{"compound": "a-InGaZnO (In:Ga:Zn = 1:3:6) with one O atom replaced by F", "system": "charge -1, as a fluoride ion, with two electrons trapped near it, with F bonded to Zn at 1.99 Å, Zn at 2.03 Å, Zn at 2.37 Å", "method": "r2SCAN", "remark": "a learned potential made the glass; in a larger cell the conduction band may take its electrons", "highest harmonic vibrational frequency of the defect atoms (host fixed) [cm⁻¹]": 372, "q_Bader of that F [e]": -0.79}
{"compound": "wurtzite gallium(III) nitride", "system": "nitrogen interstitial next to gallium-site aluminum, charge -1, C1 symmetry, local vibrational mode: the 2nd highest of 8", "method": "r2SCAN", "proportion of the vibrational mode's kinetic energy localised on the nitrogen of the defect": 0.41, "fractional contribution to the kinetic energy of the mode from one nitrogen atom located 1.49 Å from the defect nitrogen": 0.28, "squared amplitude of the normalised mass-weighted eigenvector on one N atom at a distance of 1.93 Å from the defect Al": 0.17, "proportion of the vibrational mode's kinetic energy localised on the aluminum of the defect": 0.03, "polar angle θ of the displacement relative to c (defect N) [°]": 51}
{"compound": "Al3Zr", "space_group": "I4/mmm", "system": "Zr on Al's site, the 4c Al site, D023 structure", "method": "r2SCAN + dilute-defect thermodynamics", "remark": "not checked against measurements", "effective defect formation energy in the stoichiometric compound at low temperature [eV]": 2.88}
{"compound": "zincblende gallium(III) arsenide", "space_group": "F-43m, no. 216", "system": "arsenic-site oxygen next to arsenic on the gallium site, charge +1, atom: As with 3 As at 2.48 Å and 1 O at 3.11 Å, part of the defect", "method": "PBEsol ΔSCF on r2SCAN geometries", "remark": "such values missed their lab check; one k-point can split like atoms by about 0.3 eV; less sure, as charge may have moved towards the hole", "As 3d XPS chemical shift relative to the defect-free host [eV]": 1.13}
{"compound": "diamond cubic silicon", "space_group": "Fd-3m, no. 227", "system": "substitutional nitrogen next to substitutional carbon, in its lowest form at each charge", "method": "HSE06", "CTL (0/-1) referenced to the valence band edge, cell volume changed hydrostatically by -1.5% [eV]": 0.545, "CTL (0/-1) referenced to the valence band edge, cell volume changed hydrostatically by +1.5% [eV]": 0.589, "ε(0/-1) − E_VBM at -2% (001) biaxial strain, lowest-energy orientation [eV]": 0.433, "ε(0/-1) − E_VBM at +2% (001) biaxial strain, lowest-energy orientation [eV]": 0.434, "CTL (0/-1) from the valence band edge at -1% strain, [110] uniaxial loading, most favourable orientation [eV]": 0.478, "CTL (0/-1) from the valence band edge at +1% strain, [110] uniaxial loading, most favourable orientation [eV]": 0.531}
{"compound": "low quartz (silicon dioxide)", "system": "silicon-site rhenium, charge -1, spin 2, about C2 symmetry, nucleus: Si with 4 O at 1.58 to 1.63 Å, 3.18 Å from the atom with the most spin, mean of 2 alike", "method": "DD-PBE0 on HSE06 geometries", "remark": "the ground state is unsure", "spin density integrated over the atom's Voronoi cell [electrons]": 0.009}
{"compound": "amorphous In-Ga-Zn-O (In:Ga:Zn = 4:2:3)", "system": "Zn atom (with a share of the trapped electrons; neighbours O at 1.92, 2.01 and 2.09 Å; nearest metal In at 2.65 Å; 4.87 Å from the defect) at interstitial H (charge -1; as a hydroxyl; nearest metals In at 2.6 Å, In at 2.8 Å, Zn at 2.8 Å, In at 2.9 Å and Zn at 3.0 Å)", "method": "HSE06 on r2SCAN geometries", "remark": "such values missed their lab check; a learned potential made the glass; it may ionize in a larger cell; metals trap two of the electrons, and in HSE06 such forms are almost never as stable as charge +1", "⁶⁷Zn quadrupole coupling C_Q (eQV_zz/h) [MHz]": -19.0, "quadrupolar asymmetry parameter η_Q": 0.60}
{"compound": "gaseous IMe", "system": "name: 1,3-dimethylimidazol-2-ylidene", "method": "r2SCAN-D4//ωB97X-D3(BJ)", "adiabatic ionisation energy [eV]": 7.52}
{"compound": "Al-N cleavage by HF2⁻(aq) in a model of AlN in alkali (cluster: [Al(OH)3-NH2]⁻)", "system": "3 further explicit waters, etchant at 1 mol/L, a path on which the metal first binds the new group", "method": "PBE0-D3(BJ)/SMD//B3LYP-D4", "remark": "this method missed its lab check; continuum solvation is poor at so high a charge; the metal has fewer neighbors than in many solids, so may react far more easily than its film; the metal may hold too few waters; ωB97M-V's barriers on metals are below measured ones", "Gibbs free energy of activation ΔG‡ at 25 °C for the greatest climb from the reactants or any previously reached minimum [kJ mol⁻¹]": 18.9, "common logarithm of the transition-state theory (TST) rate per bond per second in 1 molar etchant at 25 °C": 9.5}
{"compound": "elementary step CF2* + * → CF* + F* on Co(0001)", "method": "harmonic transition-state theory on optB88-vdW//rev-vdW-DF2", "remark": "the same calculation in rev-vdW-DF2 missed its lab check on barriers", "200 °C forward rate constant, log10(k/s⁻¹)": 10.9, "300 °C forward rate constant, log10(k/s⁻¹)": 11.2, "400 °C forward rate constant, log10(k/s⁻¹)": 11.5, "log10(k_rev/s⁻¹) at 300 °C, per site at unit coverages": 0.1}
{"compound": "the reaction MoHCp(CO)2* → MoCp(CO)2* + H* on Mo(110)", "method": "rev-vdW-DF2", "remark": "this method puts whole depositions too far uphill", "reaction energy with each species adsorbed separately [eV]": -0.35}
{"compound": "3C-SiC", "space_group": "F-43m", "system": "vacancy of C next to interstitial H, 3C polytype, charge 0, spin 1/2, about C2v symmetry, nucleus: C with 4 Si at 1.89 Å, 1.89 Å from the atom with the most spin, mean of 2 alike", "method": "r2SCAN on HSE06 geometries", "remark": "in a test radical the isotropic part was over 25% off the all-electron value", "A_iso(¹³C) [MHz]": 31.1, "¹³C anisotropic hyperfine parameter b (A∥ = a + 2b) [MHz]": 4.62}